[r2SCAN] K5FrF6 in #12: effective electron mass at 20° to the ab-plane normal = 0.49 mₑ, electron mass transverse to that direction = 0.50 mₑ
[r2SCAN] CuPd4Sr2Si3 in #115: 4d-projected local density of states at the Fermi level per eV per strontium atom = 0.45, 4d-projected local density of states at the Fermi level per eV per palladium atom = 0.28, 3d-projected local density of states at the Fermi level per eV per copper atom = 0.14, 3p-projected local density of states at the Fermi level per eV per silicon atom = 0.67
[r2SCAN] Pa2ZnAcN5 in #140: protactinium 6d occupation number per atom = 1.8, DOS-weighted average of E − E_VBM over occupied Pa 6d states = -3.26 eV, protactinium 5f occupation number per atom = 1.5, DOS-weighted average of E − E_VBM over occupied Pa 5f states = -1.87 eV, nitrogen 2p occupation number per atom = 3.9, DOS-weighted average of E − E_VBM over occupied N 2p states = -2.36 eV
[r2SCAN] RuNiFeTa in #47: unscreened Drude ħω_p = 4.77 eV, minimum Drude plasma frequency over polarization directions = 4.44 eV, lowest volume plasmon energy E_p = 16.07 eV, solar-weighted absorptance of an optically thick sample = 40 %, visible light transmittance of a 10 nm film = 10 %, spectral width of the hyperbolic regime = 0.00 eV
[r2SCAN+rVV10] CeSbBr6 in C2/m: μ_0M = 0.042 T
[r2SCAN+rVV10] AgB2F8 in #12: electron effective mass at 7° from the a axis = 25 mₑ
[r2SCAN] Zn5Mg6 in #12: cell volume per atom = 18.5 Å3/atom
[r2SCAN] ThAl2 in Fd-3m: mean Bader atomic volume of thorium = 25.5 Å^3, mean Bader atomic volume of aluminum = 19.7 Å^3